VMoS5 (I4mm) | vdW-DF-C09 | N(E) within ~0.2 eV of EF 0.648 states/eV per atom
Al3PAs2 (Imm2), uniaxial strain ε = +2% along [100] | DFT-PBE | volume per atom 22.8 Å³ per atom
CrTaO4 (I41md) | LDA+U | largest atomic spin magnetic moment 2.809 μB
ZrTiN2 (P-6m2) | DFT-PBEsol | N(E) within ~0.2 eV of EF 0.275 states/eV per atom